Within r2SCAN meta-GGA, Ir4Sr3Si4 (Immm, no. 71) is found to have a L* value of 78, an a* value of -1, a CIELAB b* of 5 and a colour coordinate C* (CIELAB) of 6.

Ir2Ni2W (C2/m, no. 12) was studied in r2SCAN meta-GGA, where its L* value equals 82, its a* value equals 2, its CIELAB b* equals -1 and its colour coordinate C* (CIELAB) equals 2.

BaAl2Si2 (I4/mmm) was studied in r2SCAN meta-GGA, where its L* value equals 74, its a* value equals 0.00, its CIELAB b* equals -5 and its colour coordinate C* (CIELAB) equals 5.

Within r2SCAN meta-GGA, ZrNb3Sn2C2 (P3m1) is found to have a L* value of 73, an a* value of 3, a CIELAB b* of -1 and a colour coordinate C* (CIELAB) of 3.

Ag7In2Ga2 (C2/m) was studied in r2SCAN meta-GGA, where its L* value equals 91, its a* value equals -1, its CIELAB b* equals 2 and its colour coordinate C* (CIELAB) equals 2.

Within r2SCAN meta-GGA, CuMg4Ba (Pmma, no. 51) is found to have a L* value of 86, an a* value of 0.00, a CIELAB b* of 0.00 and a colour coordinate C* (CIELAB) of 0.00.

Within r2SCAN meta-GGA, Ir3NaB2 (P6/mmm, no. 191) is found to have a L* value of 66, an a* value of 5, a CIELAB b* of -7 and a colour coordinate C* (CIELAB) of 9.

BiLaSe (I4/mmm, no. 139) was studied in r²SCAN+rVV10, where its L* value equals 66, its a* value equals 2, its CIELAB b* equals 3 and its colour coordinate C* (CIELAB) equals 3.